LiBeP (space group Pnma), start: r²SCAN, carriers: electrons by G0W0@r²SCAN, with spin-orbit coupling where it matters, at 300 K => electron DOS effective mass (G0W0) 2.40 m₀
Cl2Ti (space group P6_3/mmc) by HSE06+D3 => maximum local moment m_max 1.20 Bohr magnetons, saturation magnetic polarisation Js 0.00 T
SnTe4 (space group R-3m) by r²SCAN, from the Fermi surface => mean intraband plasma frequency at the r2SCAN level 2.88 eV
CRe2W (space group P6_3/mmc) by r2SCAN => shear modulus G 162 GPa, modulus of elasticity in tension 424 GPa
B8NaY (space group Cmmm), (201) surface by r2SCAN => surface energy σ 1.74 J/m2
BiSc5Te10Tl2 (space group C2/m), (40-1) surface by r2SCAN (remark: perhaps lowered by a distortion) => surface energy σ 0.34 J/m2
Si5O9(C2O4) (space group C2), element: C by BSE on r²SCAN => Bethe-Salpeter exciton binding energy Eb of the first C 1s absorption peak 7.4 eV, linear dichroism at the C 1s absorption edge 17.80 Mb
Ca5Ga6O14 (space group Cmc2_1) by DD-RSH-CAM with spin-orbit coupling => offset of the lowest direct gap above the band gap calculated with DD-RSH-CAM 0.00 eV
BiInO3 (space group R3c) by r²SCANh => theoretical band-gap energy 4.28 eV
LaO4Ta (space group P2_1/c) by HSE06 => theoretical Eg^dir 5.02 eV
NaCa3Bi2N4 (space group Pmmm) by r2SCAN => crystal density 4.29 g/cc, energy above the convex hull of competing phases 124 meV/atom, cohesive energy (E_coh) 3.67 eV atom⁻¹, DOS(EF) 0.31 per eV per atom
AgIn2NaS4 (space group Imma), (121) surface by r2SCAN (remark: perhaps lowered by a distortion) => surface energy σ 0.48 J/m2
FNa2O2V (space group C2/m) by r²SCAN+U (remark: the magnetic order is undecided) => maximum local moment m_max 1.53 Bohr magnetons, saturation magnetic polarisation Js 0.00 T
LiNi4O5 (space group C2/m) by r2SCAN => crystal density 6.11 g/cc, energy above the convex hull of competing phases 4 meV/atom, cohesive energy (E_coh) 4.76 eV atom⁻¹, DOS(EF) 0.07 per eV per atom
1T-Se2Zr (space group P-3m1) by PBEsol, with the gap widened to HSE06's => electronic dielectric constant with a scissor shift to the HSE06 band gap 12.8, static dielectric constant with the band gap corrected to the HSE06 value 79.3
Be13Cd4Te20Zn3 (space group P-4m2) by r²SCAN+rVV10 => magnetic moment per atom 0.00 μB/atom
Cs3Fe4Co2As6 (space group Immm), double counting: fixed, bands: r2scan, kelvin: 600, wavelength: 5000 by r²SCAN+DMFT at 600 K with no U on the anions and a fixed double counting => paramagnetic gap from the DMFT optics calculation 0.0 eV, DMFT-calculated reflectivity R at λ = 5000 nm 62 %, DMFT absorption coefficient at 5000 nm 14.4 per μm, conductivity spectral weight from 0 to 0.5 eV in DMFT, normalised to its band-theory value 93 %, flat-surface solar absorptivity calculated by DMFT 59 %, DMFT luminous transmittance of a 10 nm thick metallic film 50 %
Sr4Bi3Te (space group Im-3m) by r²SCAN+rVV10 => crystal density 6.68 g/cc, energy above the convex hull of competing phases 195 meV/atom, cohesive energy (E_coh) 3.32 eV atom⁻¹, DOS(EF) 0.68 per eV per atom
Sb2OSeS (space group C2/m) by HSE06+D3 => magnetic moment per atom 0.00 μB/atom
Zn2SnSiSb4 (space group I-4), (114) surface by r2SCAN => surface energy σ 0.60 J/m2
Ga4In2Li (space group Fmmm), (111) surface by r2SCAN => WF 4.17 eV
HoSn6V6 (space group P6/mmm) by phonons alone in r²SCAN, at 300 K => electron MFP at 300 K from r²SCAN 8.6 nm
CuLiO2 (space group Fd-3m) by r²SCAN+U+rVV10 => shear modulus G 87 GPa, modulus of elasticity in tension 217 GPa
B3Ru2 (space group P6_3/mmc), spin-orbit: if heavy by linear response in r²SCAN => electron-phonon coupling strength 0.13